Simulation summary

| Crystal | Symmetry | Case | lab value | Method | Remark | Result |
|---|---|---|---|---|---|---|
| tetragonal GaInAsSb | P-4m2 | selenium at the arsenic position (Se_{As}) (next to 4 Ga), 1 out of 8 | - | r2SCAN | doubtful | substitution energy 0.0 eV |
| orthorhombic Pt3Fe2(100) surface | Fdd2 | 9.2 Å thick | - | r2SCAN | - | mean distance to the nearest neighbour 2.546 Å; distance between the film's outermost nuclei 7.038 Å; shortest distance between two atoms 2.470 Å |
| orthorhombic Al6NiCo3Ru2 | Pmmm | neutral antisite nickel on the aluminum sublattice (Ni_{Al}) (next to 6 Al, 4 Co, 2 Ni and 2 Ru), 24-atom supercell | - | BEEF-vdW | - | density of states within about 0.4 eV of the Fermi level 0.576 states/eV per atom; spin polarisation near the Fermi level -5.73 %; net spin moment of the cell 1.963 μB; largest spin moment on one atom 0.491 μB |
| cubic GaPdY2 | Fm-3m | - | - | LDA | - | density of states within about 0.2 eV of the Fermi level 0.675 states/eV per atom; mean Fermi velocity 4.300 10⁵ m/s; shear modulus (Hill average) 24.65 GPa; Young's modulus (Hill average) 67.94 GPa; elastic constant C11 110.8 GPa; elastic constant C12 83.72 GPa |
| tetragonal Mn4UP2(001) surface | P42/mnm | 5.4 Å thick | - | LDA | doubtful | calculated band gap 0.0 eV |
| NbTe5 | Cmcm | neutral Te-on-Nb antisite, 36-atom cell, Nb-rich | - | rVV10 | - | formation energy 2.8 eV |
| trigonal VNbCSn | P-3m1 | neutral missing carbon atom (Va_{C}) (next to 6 V), 32-atom supercell | - | HSE06 | - | density of states within about 0.4 eV of the Fermi level 0.402 states/eV per atom |
| orthorhombic TiAl4GeO10 | Amm2 | silicon at the aluminum position (Si_{Al}) (site 2 of 2), 25% Si-doped | - | optB88-vdW+SOC | doubtful | net spin moment of the cell 0.343 μB; largest spin moment on one atom 0.372 μB; largest orbital moment on one atom, in size 0.004 μB |
| tetragonal Al4Ga3ZnCa2 | P-4m2 | neutral antisite aluminum on the gallium sublattice (Al_{Ga}) (4-fold site), 30-atom supercell | - | r2SCAN | - | density of states within about 0.4 eV of the Fermi level 0.229 states/eV per atom |
| Ruddlesden-Popper ZrBa2O4 | - | iridium at the zirconium position (Ir_{Zr}), 1 out of 5 | - | LDA | doubtful: it includes the strain energy of another functional's geometry | substitution energy 8.0 eV |
| Rb2TiCl4Br2 | I4/mmm | (100) surface, 7.1 Å film | - | r2SCAN | - | surface energy 0.1 J/m2 |
| rhombohedral AlZnAg2Y4(10-10) surface | R-3m | 7.3 Å thick | - | PBEsol | - | density of states within about 0.2 eV of the Fermi level 1.047 states/eV per atom |
| triclinic ordered Sn0.3125Ge0.375Si0.3125 | P1 | neutral missing tin atom (V_{Sn}) (site 1 of 5), 32-atom host supercell, chemical potentials taken from the elemental phases | - | mBEEF | doubtful: it includes the strain energy of another functional's geometry | formation energy 2.7 eV |
| orthorhombic tin diselenide | Fdd2 | - | SnSe2 (P-3m1): formation enthalpy -124.7 kJ/mol (298 K) | r2SCAN | doubtful: it includes the strain energy of another functional's geometry | formation energy -0.4 eV/atom |
| tetragonal Zn3Pd(100) surface | I4/mmm | 7.5 Å thick | - | PBEsol | - | density of states within about 0.2 eV of the Fermi level 0.361 states/eV per atom |
| Ni4Pt5 | - | (001) thin film, thickness ≈ 8 Å, indexed as {210} in the underlying cubic cell, Cu substituted for the outermost Ni | - | LDA | - | magnetic moment 0.2 μB/atom |
| monoclinic V2WNbS5Te3 | Pm | - | - | r²SCAN+D3(BJ) | - | formation energy -0.8 eV/atom |
| monoclinic ScSbO4 | C2/c | nitrogen at the oxygen position (N_{O}) (next to 2 Sb and 1 Sc), 1 out of 16 | - | LDA | doubtful | calculated widest gap near the Fermi level 1.878 eV |
| rhombohedral La2CSe | R-3m | - | - | r2SCAN | - | elastic constant C44 55.26 GPa; Poisson's ratio (Hill average) 0.265; longitudinal speed of sound in a polycrystal 4.840 km/s; transverse speed of sound in a polycrystal 2.737 km/s; elastic Debye temperature 310.4 K |
| trigonal ZnLiNaO2 | P3m1 | calcium at the sodium position (Ca_{Na}), 1 out of 9 | - | HSE06 | - | calculated widest gap near the Fermi level 3.187 eV; calculated gap between filled and empty levels 0.000 eV |
| BaSr2Ca3 | P4/mmm | (110) surface, 6.5 Å film | - | PBEsol | doubtful: the cells may differ in a second way, such as a distortion that only some of them made, so their differences needn't come from the stated change | surface energy 0.4 J/m2 |
| tetragonal Al4NiPtIr2(110) surface | P4mm | 8.3 Å thick | - | PBEsol | - | surface energy 1.9 J/m2 |
| W6PCl17 | Imm2 | neutral W vacancy (8-fold site), 24-atom cell, from the pure elements | - | r²SCAN+D3(BJ) | - | formation energy 2.5 eV |
| monoclinic GaIn5P5As | Cm | selenium at the phosphorus position (Se_{P}) (site 5 of 5), 1 out of 15 | - | PBEsol | - | calculated widest gap near the Fermi level 0.447 eV; calculated gap between filled and empty levels 0.000 eV |